We ran r²SCAN on ordered Sr₀.₅Ca₀.₅F₂ [#62] and found that its ρ is 4.24 g/cm^3, its E_compound − E_competing phases is 48 meV atom⁻¹ and its cohesive energy is 5.43 eV atom⁻¹.
We ran r²SCAN+rVV10 on LiTlSe2 [P-3m1] and found that its ρ is 6.85 g/cm^3, its E_compound − E_competing phases is 89 meV atom⁻¹ and its cohesive energy is 2.97 eV atom⁻¹.